When Cd2MgZnSTe3 (space group No. 8) is calculated with HSE06 (remark: doubtful: it includes the strain energy of another functional's geometry), the mixing energy relative to Cd2Zn2STe3 and Cd2Mg2STe3 in the P3m1 structure is 1.593 meV per atom.